Simulation summary

PBEsol predicts that a neutral cobalt-site vacancy (site 5 of 6) in NiCo₆Ge₄ (P3m1, no. 156) (33-atom cell, μi = μi(pure element)) has a formation energy of -0.15 eV.

LAK gives a neutral osmium-site vacancy in OsLi₄H₆ (R3̄c, no. 167) (44-atom cell, μi = μi(pure element)) (remark: doubtful: it includes the strain energy of another functional's geometry) a formation energy of 5.56 eV.

MACE-MPA-0 (machine-learned potential) predicts that a neutral tantalum-on-gallium antisite defect in GaCoRuTa (F4̄3m, no. 216) (32-atom cell, μi = μi(pure element)) has a formation energy of 1.27 eV.

LDA gives a neutral thallium-site vacancy (4-fold site) in CuTl₂AsO₄ (P2₁, no. 4) (32-atom cell, μi = μi(pure element)) (remark: doubtful: it includes the strain energy of another functional's geometry) a formation energy of 2.11 eV.